Simulation summary

Within r²SCAN+rVV10, GaSe2 (space group P-1) is found to have a calculated energy band gap of 0.89 eV. Y2Ag2Au (space group I4/mmm) was studied in r²SCAN, where its g(EF) equals 0.54 per eV per atom. Within r²SCAN, Ti2VNi12Al (space group P-6m2) is found to have a width of the photon-energy range with hyperbolic dispersion of 0.00 eV and a mean imaginary part of the interband dielectric function from 800 to 2500 nm of 49. Hf3GaN (space group Cmcm) was studied in r²SCAN (remark: metallic, and in good metals electrons carry most of the heat), where its B/G equals 1.62, its vl equals 4.96 km s⁻¹, its transverse acoustic velocity equals 2.89 km s⁻¹, its mean sound velocity vm equals 3.20 km s⁻¹, its Debye characteristic temperature equals 376 K and its κL,min equals 0.93 W/m-K.